Simulation summary

GeO6Si2 (C222) (-2.25% biaxial strain in the (001) plane) was studied in SevenNet-0 (machine-learned potential), where its energy relative to the unstrained cell equals 5.529 meV/atom and its mean in-plane stress, positive in tension equals -2.624 GPa.
Within DFT-PBEsol, C5Hf2Si3 (P3m1) (+1% biaxial strain in the (11-20) plane) is found to have an energy relative to the unstrained cell of 3.007 meV/atom and a mean in-plane stress, positive in tension of 3.960 GPa.